Compound, Space group, Functional, Result
EuTc(PO4)2, C2/m, r2SCAN, plasma frequency 0.56 eV; rms Fermi velocity 0.74 ×10⁵ m/s; resistivity times mean free path 134 ×10⁻¹⁶ Ω m²; lowest plasma frequency 0.10 eV; highest plasma frequency 0.80 eV; resistivity times mean free path along best axis 58.5 ×10⁻¹⁶ Ω m²
NiOF3, P-1, r2SCAN+U+rVV10, energy above hull 76 meV/atom; density 3.72 g/cm³
Mg2NiIn, P63/mmc, r2SCAN, states at the Fermi level per eV per atom of its element (Ni 3d) 0.39; states at the Fermi level per eV per atom of its element (In 5s) 0.046; states at the Fermi level per eV per atom of its element (In 5p) 0.62
Sr5Ca3Mn3Ti5O24, P1, r2SCAN+U, electron density of states mass 0.95 m_e; effective density of conduction states at 300 K 2.3e+19 per cm³; distance to the next conduction band of its spin 0.40 eV; distance to the conduction bottom of the other spin 0.01 eV; hole mass 2.5 m_e; hole density of states mass 3.8 m_e
intermetallic In4Bi3, R-3, r2SCAN+rVV10, mean Bader charge (In) 0.27 e; mean Bader charge (Bi) -0.36 e
K2PdTe3O12, R-3m, r2SCAN shifted to the HSE06 gap, refractive index at 589 nm (across c) 2.07; refractive index at 589 nm (along c) 2.11
intermetallic PuGa6, P4/nbm, r2SCAN, largest spin moment within a sphere 5.21 μB
lanthanum gold aluminum silicide La2Au3Al4Si2, Cmmm, r2SCAN, colour CIELAB (L*) 74; colour CIELAB (a*) 0.00; colour CIELAB (b*) 3; colour CIELAB (C*) 3
yttrium iridium germanide YIrGe, Pnma, r2SCAN, interband ε2 (0.5 eV) 26; interband ε2 (0.75 eV) 22; interband ε2 (1 eV) 23; interband ε2 (1.25 eV) 22; interband ε2 (1.5 eV) 20; interband ε2 (2 eV) 13
intermetallic Sr3Pt4In2, C2/m, r2SCAN, states at the Fermi level per eV per atom of its element (Sr 4d) 0.33; states at the Fermi level per eV per atom of its element (Pt 5d) 0.25; states at the Fermi level per eV per atom of its element (In 5s) 0.070; states at the Fermi level per eV per atom of its element (In 5p) 0.68
tungsten sulfoselenide, P-6m2, r2SCAN+rVV10, shear modulus 40.8 GPa; Young's modulus 98.5 GPa; Poisson ratio 0.21; density 8.44 g/cm³; hydrostatic bulk modulus 39.9 GPa; universal anisotropy index 5.4
H2SO5, Pbca, r2SCAN+rVV10, calculated band gap 5.5 eV
strontium praseodymium rhodium oxide Sr3PrRhO6, R-3c, r2SCAN, electron density of states mass 11 m_e; effective density of conduction states at 300 K 9.2e+20 per cm³; distance to the next conduction band 0.00 eV; hole mass 3.9 m_e; hole density of states mass 7.4 m_e; effective density of valence states at 300 K 5.1e+20 per cm³
cesium yttrium zinc chloride CsYZnCl6, P312, r2SCAN+rVV10, field gradient Vzz (Zn) -0.48 ×10²¹ V/m²; field gradient's asymmetry (Zn) 0.00; quadrupole coupling size (Zn) 1.41 MHz; highest NQR line (Zn) 0.423 MHz; field gradient Vzz (Cl) -5.60 ×10²¹ V/m²; field gradient's asymmetry (Cl) 0.96
intermetallic Ru2PdGa3, P4/mmm, r2SCAN, wavelength (dip in reflectance) 700 nm; reflectance (dip in reflectance) 37 %
Na2YF6, P-62m, r2SCAN, nearest neighbours (Y–F) 2.26 Å; nearest neighbours (Na–F) 2.28 Å
Sr2IrPd3Ga4, P-4m2, r2SCAN, "electrons per atom (filled shells, Ir 5d) 8.2; band centre from the Fermi level (filled shells, Ir 5d) -2.56 eV; electrons per atom (filled shells, Pd 4d) 9.3; band centre from the Fermi level (filled shells, Pd 4d) -3.51 eV; electrons per atom (filled shells, Ga 4s) 1.3; band centre from the Fermi level (filled shells, Ga 4s) -6.55 eV"
Mg3Pt2In, Cmmm, r2SCAN, calculated band gap 0.0 eV
scandium hafnium zirconium phosphide ScHf2ZrP4, P2/m, r2SCAN, nearest neighbours (Hf–P) 2.61 Å; nearest neighbours (Sc–P) 2.64 Å; nearest neighbours (Zr–P) 2.65 Å
C13H13FO4S, P-1, r2SCAN+rVV10, calculated least direct gap 3.65 eV
francium rubidium silver arsenide FrRb2Ag3As2, R-3m, r2SCAN+rVV10, electron mass (in the ab plane) 0.26 m_e; electron mass (along c) 0.48 m_e
intermetallic LaNiRh4Sn2, R-3m, r2SCAN, states at the Fermi level per eV per atom of its element (La 5d) 0.74; states at the Fermi level per eV per atom of its element (La 4f) 0.060; states at the Fermi level per eV per atom of its element (Ni 3d) 1.29; states at the Fermi level per eV per atom of its element (Rh 4d) 0.50; states at the Fermi level per eV per atom of its element (Sn 5s) 0.032; states at the Fermi level per eV per atom of its element (Sn 5p) 0.25
intermetallic LaAu3Al4, P4/mmm, r2SCAN, elastic constant (C11) 164 GPa; elastic constant (C12) 70.4 GPa; elastic constant (C13) 87.3 GPa; elastic constant (C33) 151 GPa; elastic constant (C44) 49.1 GPa; elastic constant (C66) 29.4 GPa
Tl2Ag2TeS4, C2/m, HSE06, calculated band gap 0.6 eV
Sc10Si3As3, P-62m, r2SCAN, mean Bader charge (Sc) 1.35 e; mean Bader charge (Si) -2.32 e; mean Bader charge (As) -2.05 e
radium americium fluoride Ra2AmF8, C2/m, r2SCAN shifted to the HSE06 gap, refractive index at long wavelengths 1.62; electronic permittivity 2.62; refractive index at 589 nm 1.63; birefringence at long wavelengths 0.040; birefringence at 589 nm 0.043; Abbe number 52
La3RhPt8, R-3m, r2SCAN, states at the Fermi level 0.74 per eV per atom
rubidium lithium zinc oxide RbLiZn3O4, Cm, r2SCAN, calculated least direct gap 2.28 eV
intermetallic CaMgZn, P4/nmm, r2SCAN, formation energy -0.2 eV per atom
Li2Ac3Tl4, C2/m, r2SCAN, mean Bader charge (Li) 0.84 e; mean Bader charge (Ac) 1.41 e; mean Bader charge (Tl) -1.48 e
intermetallic ScPt2Cu, P4/mmm, r2SCAN, interband ε2 (3 eV) 20; interband ε2 (5 eV) 8.7
K3Pu2SbTe6, C2/m, r2SCAN+rVV10, energy above hull 4 meV/atom; cohesive energy 3.50 eV/atom; density 5.71 g/cm³; formation energy with spin-orbit coupling -1.149 eV/atom